Simulation summary

Calculations on the reaction HCl(g) → Cl(surface) + 1/2 H2(g) on clean Ta(110) surface after uptake of 1.1 Cl atoms/nm² (lateral cell area of 0.92 nm²) with RPBE//r2SCAN+rVV10 (remark: r2SCAN+rVV10 missed its lab check) yield an avg. reaction energy, zero to current coverage of -1.99 eV. Calculations on an O atom (neighbours Ga at 1.78 Å (which has 4 O), Ga at 1.82 Å (4 O); 2.41 Å from the defect) at interstitial H (charge -1; as H on metal; nearest metals Ga at 1.6 Å, Ga at 1.8 Å, Ga at 2.8 Å, Ga at 2.9 Å and Ga at 3.0 Å) in amorphous Ga2O3 with LAK on r2SCAN geometries (remark: such values missed their lab check; a learned potential made the glass; usually not the lowest form at this charge) yield a ¹⁷O quadrupolar coupling constant C_Q of -5.64 MHz and a η_Q of 0.60.